## CsVOBr₂Cl₂ (C2, no. 5)
r2SCAN results
remark: doubtful
hole mass (harmonic mean over directions): 2.607 m_e

## Ru₃IrGa₄ (Im-3m, no. 229)
PBEsol results
density of states within about 0.4 eV of the Fermi level: 0.687 states/eV per atom
shear modulus (Hill average): 101.1 GPa
Young's modulus (Hill average): 265.0 GPa
highest zone-centre vibration of the computed cell: 262.6 cm⁻¹
Poisson's ratio (Hill average): 0.310
longitudinal speed of sound in a polycrystal: 5.547 km/s

## NaRuF₆ (P312, no. 149)
r2SCAN results
lowest optical phonon at the zone centre (negative if imaginary): 73.47 cm⁻¹

## Mg₇S₃Te₄ (Imm2, no. 44)
r2SCAN results
density: 3.236 g/cm³
mean distance to the nearest neighbour: 2.590 Å
lattice constant a: 4.321 Å
lattice constant b: 30.96 Å
lattice constant c: 5.957 Å
mean distance from the Mg site to its 4 nearest neighbours: 2.655 Å

## PbO (Pnma), -1% biaxial strain in the (100) plane
rVV10 results
lowest optical phonon at the zone centre (negative if imaginary): 14.36 cm⁻¹

## NaGaS₂ (I-42d, no. 122)
PBEsol results
bulk modulus: 36 GPa

## B3 AlP, uniaxial strain ∥ [110]: +2%
r2SCAN results
calculated smallest direct gap: 3.755 eV
experiment: unstrained AlP (F-43m): smallest direct gap 3.6 eV (298 K, at zone centre)

## ScCu₂Sn₃ (P6/mmm, no. 191)
r2SCAN results
density: 6.760 g/cm³
mean distance to the nearest neighbour: 2.822 Å
lattice constant a: 6.062 Å
lattice constant c: 4.077 Å
mean distance from the Sn site to its 8 nearest neighbours: 2.859 Å

## NbVO₅ (P4/nmm, no. 129), under 9 GPa
r2SCAN results
calculated smallest direct gap: 2.131 eV

## Ti2HgCl4 (C2/m), at 1 GPa
HSE06+D3(BJ) results
calculated smallest direct gap: 0.899 eV

## SbSeBr (P2₁/m, no. 11)
vdW-DF3-opt2 results
calculated smallest direct gap: 1.099 eV

## AgAlSTe (I212121)
TASK results
electron effective mass: 0.27 m_e

## ScPdP (F-43m)
PBEsol results
lowest optical phonon at the zone centre (negative if imaginary): 227.8 cm⁻¹
birefringence (extraordinary less ordinary index): 0.000

## LaYSbBi (Cm)
HSE06 results
volume: 33 Å³/atom

## Li₆Br₂I₃Cl (P1, no. 1)
r2SCAN results
remark: doubtful
hole mass (harmonic mean over directions): 1.272 m_e

## ZrTi₂O (Cmmm, no. 65)
r2SCAN results
volume: 15 Å³/atom